Simulation summary

Q: What does rev-vdW-DF2 give for the reaction Ir(C2H4)2(acac)* → Ir(C2H4)(acac)* + C2H4* on Ir(111) (acac: acetylacetonate) (remark: it probably has a faster way to split; DFT didn't follow the whole path)?
A: The length of the breaking Ir-C bond in the transition state is 2.16 Å, the ν‡ (magnitude of the imaginary frequency, fixed slab) is 274 1/cm, the net charge on the adsorbate at the saddle point (Bader partitioning) is 0.02 e and the ΔZPE‡ (forward) is -0.05 eV.